Simulation summary

monoclinic hafnium oxide (HfO2) [P2_1/c], monoclinic baddeleyite phase, a < b < c, β = 100°, [10-1] tension, all other stress components relaxed by HSE06 on r2SCAN geometries (remark: the same calculation in r2SCAN missed its lab check; the functionals may not fail in the same way) -> estimated ideal tensile strength σ_ideal at the r2SCAN peak-stress strain 17.3 GPa
monoclinic AlCu(100) surface [C2/m], outer planes as cut: Al/Al/Cu/Cu at depths of 0.0/0.3/1.2/1.3 Å, axes: 12.1 × 4.1 × 6.9 Å by rev-vdW-DF2 (remark: not checked against measurements) -> electron work function 4.2 eV
V_O in an W(110)/a-SiO2/W(110) stack with 1.8 extra O atoms per nm², 9.8 angstrom from the electrode's outer atomic plane at interface no. 2, inside non-crystalline SiO2, bonding partners 2 Si, 8.8×10¹³ per square centimetre by r²SCAN (remark: one site in one model) -> charge state at the electrode Fermi level 0.00 e, electron transfer to the electrode from the defect (QTAIM/Bader), number of electrons 0.01, shortest cross-vacancy Si-Si distance 2.35 Å
clean (110)-oriented RuAl surface, C atom (bonded to H, O and 2 C) of intact adsorbed iPrOH, adsorbate coverage of 1.00 per nm² by RPBE ΔSCF on r2SCAN+rVV10 geometries (remark: its lab check passed, but had no case like this) -> C 1s core-level binding energy (CLBE, Fermi-level reference, aligned to one measured peak) 286.74 eV
barium-doped ZrO2, antipolar orthorhombic phase (Pbca), 3.12% of cation sites doped, 1.56% of oxygen sites vacant as compensation, epitaxially strained to the (111) plane of the polar phase at +1% biaxial strain, in its own lowest-energy orientation, single Zr31BaO63 SQS by GGA-PBEsol (remark: not checked against measurements) -> energy relative to the polar orthorhombic Pca2_1 film -5.4 meV per formula unit
hexagonal Ni3Hf [P6_3/mmc] by r²SCAN -> a-axis length 5.232 Å, lattice constant c 4.245 Å
wurtzite Al0.67Sc0.33N alloyed with La at 8.33% of the cation sites, (0001) film, εxx = εyy = -2%, single SQS cell (Al28Sc16La4N48), lowest unconstrained switching pathway found, 48 f.u. switched by r2SCAN+rVV10 -> average volume per cation in the transition-state structure 24.44 Å^3, axial ratio c/a of the saddle-point configuration 1.625, calculated energy band gap (at the transition state) 2.8 eV
Cl atom elimination from WF2Cl3 upon gas-phase electron capture to leave the WF2Cl2⁻ anion by CCSD(T)//ωB97X-D3(BJ) (remark: not checked against measurements) -> thermochemical threshold at 0 K 0.66 eV
splitting of adsorbed SiBrCl into adsorbed SiBr and one chlorine adatom on the silicon-terminated (210) face of TiSi (axis lengths b < c < a) by harmonic transition-state theory on optB88-vdW//rev-vdW-DF2 (remark: the same calculation in rev-vdW-DF2 missed its lab check on barriers) -> log10(k1/s⁻¹), forward step, T = 200 °C 11.6, log10(k1/s⁻¹), forward step, T = 300 °C 11.8, log10(k1/s⁻¹), forward step, T = 400 °C 11.9, log10 of the reverse rate constant in s⁻¹ at 300 °C, per site at unit coverages 11.2
Si30C10O55H30 supercell representing OSG (SiCOH) with 1 terminal methyl per 3 Si, reaction Si-CH3 + H2O → Si-OH + CH4 of one molecule with one Si-CH3 bond, one bond chosen for a low TS, 1.83 Å long, coordination 3 O + 1 C at the attacked Si and 3 H + 1 Si at the leaving C, angles to the bond at that C 110°, 111°, 112° by rev-vdW-DF2 on r2SCAN+rVV10 geometries (remark: barely checked against measurements; the glass is a bond-switching model; probably about 0.2 eV too low, to judge by coupled cluster on molecules) -> TS energy (relative to the isolated molecule and bare glass) 1.43 eV, ΔE‡ relative to the molecule's lowest minimum beside the bond 1.32 eV
substitutional N at the O site in a-InGaZnO with In:Ga:Zn = 3:2:1, O site originally coordinated by Ga (1.97 Å) and three In (2.12, 2.19 and 2.22 Å) by DD-PBE0 (remark: a learned potential made the glass; not checked against measurements, and a related check on crystals missed; a single hole may be bound too weakly; one site in one model) -> Ec − ε(+/0) 1.46 eV, Ec − ε(0/-) 0.95 eV, ε(+/0) − Ev 1.78 eV, ε(0/-) − Ev 2.29 eV
gas-phase dissociative ionization e⁻ + IrCp(CO)(NCMe) → IrCp(CO) + MeCN⁺ + 2 e⁻, NCMe: acetonitrile by PBE0-D3(BJ)//ωB97X-D3(BJ) (remark: not checked against measurements; a ground state's spin is unsure) -> thermochemical threshold at 0 K 13.52 eV
hydrogenated amorphous silicon nitride (SiN:H) with 20% H (modelled as Si44N62H26), reaction Si-H + HBr → Si-Br + H2 of one molecule with one Si-H bond, at one 1.48 Å bond picked as typical, with the attacked Si bonded to 1 H and 3 N, and the leaving H to 1 Si by rev-vdW-DF2 on r2SCAN+rVV10 geometries (remark: barely checked against measurements; the glass is a bond-switching model; probably about 0.2 eV too low, to judge by coupled cluster on molecules) -> TS energy (relative to the isolated molecule and bare glass) 1.68 eV, ΔE‡ relative to the molecule's lowest minimum beside the bond 1.24 eV
W(110) (clean surface), H2O adsorbed on a full inhibitor layer of aniline (bound by aniline → C6H6N* + ½ H2; 2.0 per nm²), 1.48 nm² supercell by r2SCAN+rVV10 (remark: includes a rearrangement of the surface) -> supercell dipole moment change due to adsorption, positive when the positive end points to the vacuum -0.05 e Å, work function change ΔΦ on adsorption 0.07 eV, vibrational zero-point term in the adsorption energy 0.08 eV, ΔS_ads^harm at 250 °C, 1 bar -142 J/(mol K)
metal-ferroelectric-metal stack of (001)-oriented P4mm BaTiO3 and Rh(001) electrodes at zero bias, 16 cation planes thick, ending in TiO2 below and BaO above, fcc Rh strained to fit the film, abrupt single-domain model, polarized toward the top interface, at the interface that the polarization points away from by r2SCAN+rVV10 (remark: not checked against measurements) -> N_contacts/A for O(film)–Rh(electrode) 12.7 per nm², smallest interatomic separation between film-side O and electrode-side Rh 2.04 Å, average length of interfacial contacts between O atoms of the film and Rh atoms of the electrode 2.04 Å, N_contacts/A for Ti(film)–Rh(electrode) 25.4 per nm², smallest interatomic separation between film-side Ti and electrode-side Rh 2.90 Å, average length of interfacial contacts between Ti atoms of the film and Rh atoms of the electrode 2.91 Å
amorphous SiO2 with 4.1 OH groups/nm², Cl atom (in ClHHfO; bonded to Hf; accepting an H bond from O) of the adsorbed product of the step (O)2HfCl2* + H2O → (O)2HfCl(OH)* + HCl (earlier: HfCl4 binds at O-H and loses Cl as HCl, then the grafted group loses Cl as HCl to another O-H), adsorbate coverage of 0.69 per nm² by r2SCAN on r2SCAN+rVV10 geometries (remark: one small patch, and a learned potential made the glass; the surface is metastable, as it has a lower form; the product may have lower forms) -> initial-state Bader charge of Cl (no core hole) -0.70 e, Bader charge on Cl in the core-hole state, including the charge of the hole 0.07 e, ΔN_Bader of the adsorbate (core-hole state minus ground state, overestimates charge transfer) 0.21